First-principles data

Within r2SCAN meta-GGA, CrIr/a-Al2O3 (remark: a learned potential made the glass; this method failed a lab check: effective work function on HfO₂) is found to have a metal gate effective work function of 4.49 eV.
PtGe on GaAs(001) was studied in r2SCAN with HSE06 band edges (remark: this method failed a lab check: a barrier's change between two contacts on one III–V crystal; this method failed a lab check: a barrier's change between two nitrides or other such compounds on Si or Ge), where its n-SBH equals 0.692 eV and its p-SBH equals 0.534 eV.
Within r2SCAN+rVV10, the Ir(111)–Cu2O(111) interface (remark: this method failed a lab check: a work of adhesion's change between two substrates) is found to have a Young–Dupré contact angle of 103 deg.
tetragonal Y2Ge2O7(100)/hexagonal MoTe2(0001) was studied in r2SCAN+rVV10, where its work of separation equals 0.387 J/m², its smallest cross-interface atomic separation equals 2.75 Å and its interfacial dipole shift equals 0.341 eV.
Within HSE06 with r2SCAN's spin-orbit shift, the 2D heterostructure HfNBr/GaGeTe is found to have a calculated bandgap of GaGeTe of 1.58 eV and a calculated bandgap of HfNBr of 2.97 eV.
Y5Hf3N8 (R-3m) was studied in r2SCAN meta-GGA, where its ρ_calc equals 8.54 g cm⁻³, its energy above the convex hull of competing phases equals 7 meV per atom, its atomisation energy per atom equals 6.85 eV atom⁻¹ and its electronic density of states at the Fermi level N(EF) equals 0.20 per eV per atom.
hexagonal MoSe2(0001) on top of tetragonal AlInAs2(112) [zincblende (110)] was studied in r2SCAN+rVV10 with HSE06 band edges, where its valence band offset (MoSe2 relative to AlInAs2) equals -0.0780 eV and its conduction band offset (MoSe2 relative to AlInAs2) equals -0.0748 eV.
P6/mmm NbB2(10-11) on Fm-3m SnF3(110) was studied in r2SCAN+rVV10 with HSE06 band edges (remark: this method failed a lab check: a barrier's change between two metals on one substrate), where its n-SBH equals 2.39 eV and its p-SBH equals 1.58 eV.
Within r2SCAN meta-GGA, α-FeSi2 on Si(110) is found to have a specific interfacial energy of 1.30 J/m².
Within r2SCAN+rVV10, hexagonal LaSeF(0001)/wurtz-stannite Cu2CdSiS4(010) is found to have a work of separation of 0.429 J/m², a smallest cross-interface atomic separation of 2.50 Å and an interfacial dipole shift of -0.116 eV.
hexagonal Ta2AlC(0001)/fcc Au(111) was studied in r2SCAN+rVV10, where its work of separation equals 4.12 J/m², its smallest cross-interface atomic separation equals 2.67 Å and its work function of Ta2AlC minus that of Au equals -0.0487 eV.
the Cu(111)–AlF3(11−20) interface was studied in r2SCAN+rVV10 (remark: this method failed a lab check: a work of adhesion's change between two substrates), where its work of separation equals 0.300 J/m², its metal–substrate work of adhesion Wa (not exceeding 2σ_metal) equals 0.302 J/m² and its Young–Dupré contact angle equals 147 deg.
C15 MgCu2(111)/tetragonal TiAlN2(110) [rock salt (100)] was studied in r2SCAN+rVV10, where its work of separation equals 1.77 J/m², its smallest cross-interface atomic separation equals 2.03 Å and its work function of MgCu2 minus that of TiAlN2 equals 2.01 eV.
Within r2SCAN+rVV10, monoclinic HfTe3(10-1)/rhombohedral SrCN2(01-12) is found to have a smallest cross-interface atomic separation of 2.50 Å and an interfacial dipole shift of 1.16 eV.
Within r2SCAN+rVV10, the Zn(0001)–YOF(0001) interface is found to have an equilibrium interface separation deq of 2.74 Å.
the junction between AlSb0.3125As0.6875 and Al0.625In0.375As on AlSb0.3125As0.6875(001) was studied in HSE06 with spin–orbit coupling, where its conduction band offset (Al0.625In0.375As relative to AlSb0.3125As0.6875) equals -0.0799 eV, its valence band offset (AlSb0.3125As0.6875 relative to Al0.625In0.375As) equals 0.209 eV, its calculated bandgap of AlSb0.3125As0.6875 equals 1.60 eV and its calculated bandgap of Al0.625In0.375As equals 1.73 eV.
Within r2SCAN meta-GGA, Sc2NiAl8 (P4/mmm) is found to have a total magnetic moment per atom of 0.00 μ_B/atom.
CsCl-type NdZn(110) on tetragonal AgInS2(101) was studied in r2SCAN+rVV10 with HSE06 band edges (remark: this method failed a lab check: a barrier's change between two metals on one substrate; 4f levels left out), where its n-SBH equals -0.00414 eV and its p-SBH equals 1.46 eV.
L21 Co2MnAl(100)/hexagonal WSe2(0001) was studied in r2SCAN+rVV10, where its smallest cross-interface atomic separation equals 2.33 Å and its interfacial dipole shift equals 0.117 eV.
Within r2SCAN+rVV10 with HSE06 band edges, hexagonal Zn(0001) on orthorhombic Ag3AsS4(010) (remark: this method failed a lab check: a barrier's change between two metals on one substrate) is found to have an n-SBH of 0.457 eV and a p-SBH of 1.13 eV.
hexagonal C(0001)/triclinic CaGe2O5(10-1) was studied in r2SCAN+rVV10 (remark: this method failed a lab check: work of separation), where its work of separation equals 0.359 J/m².
body-centered tetragonal In(101)/MAX-phase Zr2InN(0001) was studied in r2SCAN+rVV10, where its work of separation equals 3.34 J/m², its smallest cross-interface atomic separation equals 3.10 Å and its work function of In minus that of Zr2InN equals -0.549 eV.
antimonene on PbI2 was studied in r2SCAN+rVV10, where its adhesion energy equals 9.26 meV/Å², its interface spacing equals 3.84 Å and its dipole-induced potential step at the interface equals 0.0560 eV.
Within r2SCAN+rVV10 with HSE06 band edges, the 2D heterostructure W0.75Mo0.25S2/ZrS2 (remark: this method failed a lab check: barrier for holes) is found to have a valence band offset (ZrS2 relative to W0.75Mo0.25S2) of -0.989 eV.